crystal; system; functional; remark; Bader partial charge q of the H reaction center in the transition state [e]; Bader partial charge q of the B reaction center in the transition state [e]; Bader partial charge q of the F reaction center in the transition state [e]
(0001) surface of β-Si3N4 covered with NH2 (6.0 nm⁻²) and NH (6.0 nm⁻²); reaction N-H* + BF3 → N-BF2* + HF (first ligand exchange), simulation box cross-sectional area: 1.50 nm2; r²SCAN+rVV10; charges from the smooth valence density; 0.67; 2.41; -0.79